First-principles data

Calculations on a platinum-on-gallium substitution (PtGa) in zinc-blende GaAs (ground-state configuration in each charge state) with DFT (r2SCAN) (remark: the spin is unsure) yield a relaxation volume of the defect with charge +1, electron chemical potential at the VBM of -0.3 Å3, a relaxation volume for q = +1, EF at the CBM of 17.5 Å3, a lowest (most negative or least positive) strain derivative of the formation energy among defect orientations, (001) biaxial tension, charge state +1, Fermi level at the valence band maximum of -57 meV/%, a max. slope of formation energy vs. (001) biaxial tensile strain across orientational variants of the defect, q = +1, EF = VBM of 117 meV/%, a dE_f/dε for uniaxial stress ∥ [110] (ε > 0 in tension, q = +1, EF = E_VBM, min. over orientations) of -28 meV/% and a formation energy change per unit tensile strain under [110] uniaxial stress, highest value over orientations, q = +1, EF at the valence band maximum of 58 meV/%.
With hybrid DFT (HSE06), we obtain for Y on Hf's site next to Y on Zr's site in HfZrO4 [Pc] (an ordered alloy, in its lowest form at each charge) (remark: not checked against measurements) a relaxation volume in charge state 0 of 17.7 Å3, a strain derivative of the formation energy in charge state 0 under tensile biaxial strain in the (001) plane of -266 meV/% and a strain derivative of the defect formation energy under uniaxial tension along [100], charge state 0 of -18 meV/%.
Calculations on Br trapped at a vacancy of Al in CoAl [Pm-3m] (Br next to 8 Co and 6 Al) with DFT (r2SCAN) (remark: run without spin, though r2SCAN would give the crystal moments; rough, from a coarse k-mesh) yield a V_rel of 7.8 Å3.
Calculations on a substitutional selenium atom (SeGe) in diamond-cubic Ge (ground-state configuration in each charge state) with DD-r2SCAN yield a relaxation volume of the defect with charge +2, electron chemical potential at the VBM of 10.1 Å3, a relaxation volume for q = +2, EF at the CBM of 25.6 Å3, a dE_f/dε_∥ ((001) biaxial strain, tension positive, charge state +2, EF = E_VBM) of -61 meV/% and a slope of defect formation energy vs. tensile strain, uniaxial stress along [110], charge +2, Fermi level at the valence band edge of -30 meV/%.
With DFT (r2SCAN), we obtain for the beryllium–sulfur complex (BeB–SN) in BN [F-43m] (ground-state configuration in each charge state) (remark: not checked against measurements) a relaxation volume in charge state 0 of 11.4 Å3, a strain derivative of the formation energy in charge state 0 under tensile biaxial strain in the (001) plane of -438 meV/%, a minimum ∂E_form/∂ε over orientations, uniaxial tension along [110] with lateral relaxation, charge state 0 of -235 meV/% and a maximum ∂E_form/∂ε over orientations, uniaxial tension along [110] with lateral relaxation, charge state 0 of -205 meV/%.
Calculations on the fluorine–titanium complex (FO–TiZr) in monoclinic ZrO2 (ground-state configuration in each charge state) with DD-r2SCAN (remark: not checked against measurements) yield a relaxation volume of the defect with charge +1, electron chemical potential at the VBM of -6.2 Å3, a relaxation volume for q = +1, EF at the CBM of -5.9 Å3, a dE_f/dε_∥ ((001) biaxial strain, tension positive, charge state +1, EF = E_VBM) of 130 meV/% and a slope of defect formation energy vs. tensile strain, uniaxial stress along [100], charge +1, Fermi level at the valence band edge of 59 meV/%.
Calculations on Ba on Hf's site next to Sn on Hf's site in monoclinic HfO2 [P21/c] (in its lowest form at each charge) with DFT (r2SCAN) (remark: not checked against measurements) yield a relaxation volume of the defect with charge -1, electron chemical potential at the VBM of 20.1 Å3 and a relaxation volume for q = -1, EF at the CBM of 19.3 Å3.
Calculations on the boron–beryllium complex (BAl–BeAl) in wurtzite AlN [P63mc] (ground-state configuration in each charge state) with DD-r2SCAN (remark: not checked against measurements) yield a relaxation volume of the defect with charge -1, electron chemical potential at the VBM of -13.5 Å3, a relaxation volume for q = -1, EF at the CBM of -20.5 Å3, a dE_f/dε_∥ ((001) biaxial strain, tension positive, charge state -1, EF = E_VBM) of 170 meV/%, a dE_f/dε for uniaxial stress ∥ [100] (ε > 0 in tension, q = -1, EF = E_VBM, min. over orientations) of 52 meV/% and a formation energy change per unit tensile strain under [100] uniaxial stress, highest value over orientations, q = -1, EF at the valence band maximum of 70 meV/%.
Calculations on the magnesium–magnesium complex (MgAl–MgAl) in theta-Al2O3 [C2/m] (ground-state configuration in each charge state) with HSEsol (remark: not checked against measurements) yield a relaxation volume of the defect with charge +1, electron chemical potential at the VBM of 13.4 Å3 and a relaxation volume for q = +1, EF at the CBM of 20.6 Å3.
With RPBE, we obtain for the gold–vacancy complex (AuPt–VPt) in fcc Pt (at the lowest point of the migration energy curve) (remark: a rival form or path lies close; the same calculation in PBEsol missed its lab check) a V_rel of -4.5 Å3.
With DD-r2SCAN, we obtain for the cadmium–cadmium complex (CdGa–CdGa) in wurtzite GaN (ground-state configuration in each charge state) (remark: not checked against measurements) a relaxation volume of the defect with charge -1, electron chemical potential at the VBM of 17.0 Å3, a relaxation volume for q = -1, EF at the CBM of 10.9 Å3, a dE_f/dε_∥ ((001) biaxial strain, tension positive, charge state -1, EF = E_VBM) of -351 meV/%, a dE_f/dε for uniaxial stress ∥ [100] (ε > 0 in tension, q = -1, EF = E_VBM, min. over orientations) of -125 meV/% and a formation energy change per unit tensile strain under [100] uniaxial stress, highest value over orientations, q = -1, EF at the valence band maximum of -114 meV/%.
Calculations on interstitial Au in rutile GeO2 [P42/mnm] (in the lowest form on its migration path) with DFT (r2SCAN) (remark: not checked against measurements) yield a relaxation volume of the defect with charge +3, electron chemical potential at the VBM of 26.1 Å3 and a relaxation volume for q = +3, EF at the CBM of 50.8 Å3.
Calculations on the antimony–vacancy complex (SbC–VC) in diamond (C) (at the lowest point of the migration energy curve) with DFT (r2SCAN) (remark: depends on the cell's size; this method missed its lab check) yield a relaxation volume of the defect with charge -1, electron chemical potential at the VBM of 10.9 Å3 and a relaxation volume for q = -1, EF at the CBM of 10.1 Å3.
With DFT (r2SCAN), we obtain for Cl bound to the Ta vacancy in TaB2 [P6/mmm] (Cl adjacent to 10 B and 2 Ta) (remark: the real crystal is probably full of vacancies, unlike this ideal one; rough, from a coarse k-mesh) a V_rel of 6.0 Å3.
Calculations on the oxygen–vacancy complex (O_i–Vac_Si) in YSi [Cmcm] with DFT (r2SCAN) yield a relaxation volume in a 192-site supercell of 4.7 Å3, a shortest defect–Y distance of 2.18 Å, an O defect to vacant-site-center distance of 2.35 Å and a Bader net charge of the oxygen atom forming the defect of -1.44 e.
With hybrid DFT (HSE06), we obtain for the arsenic–boron complex (AsSi–BC) in 4H-SiC [P63mc] (ground-state configuration in each charge state) (remark: not checked against measurements) a relaxation volume in charge state 0 of 6.7 Å3, a strain derivative of the formation energy in charge state 0 under tensile biaxial strain in the (001) plane of -172 meV/%, a minimum ∂E_form/∂ε over orientations, uniaxial tension along [100] with lateral relaxation, charge state 0 of -71 meV/% and a maximum ∂E_form/∂ε over orientations, uniaxial tension along [100] with lateral relaxation, charge state 0 of -66 meV/%.